HSE06 hybrid DFT predicts that AgCaMgY (F-43m) has a V/N of 27 A^3/atom. GGA-PBEsol gives AsHgSb (R3m) a V/N of 26 A^3/atom. PET-OMat-S (machine-learned potential) gives ordered NaSe0.75S0.25 (P3m1) a V/N of 25 A^3/atom. SevenNet-0 (machine-learned potential) predicts that F6SnSr (R-3m) has a V/N of 14 A^3/atom. WC gives MoNbSi4 (P4/mmm) a V/N of 14 A^3/atom. r2SCAN meta-GGA gives Br4Cu2Zn (P-42m) (under 1.5 GPa pressure) a V/N of 24 A^3/atom. MS-PBEl predicts that NbSi2C3 (P63mc) has a V/N of 12 A^3/atom. PET-OMat-S (machine-learned potential) predicts that GeSi2 (P-3m1) (at 2 GPa) has a V/N of 21 A^3/atom. vdW-DF-cx predicts that AgCCa2Ir (P4/mmm) has a V/N of 20 A^3/atom. r2SCAN meta-GGA predicts that Ag2Al4CuIr (P3m1) ([11-20] axis strained uniaxially by -1.6%) has a V/N of 16 A^3/atom. GGA-PBEsol predicts that Ga2SbSeTe3 (Cm) has a V/N of 28 A^3/atom. HSE06+D3(BJ) predicts that H4In3S4Tl (P1) has a V/N of 22 A^3/atom.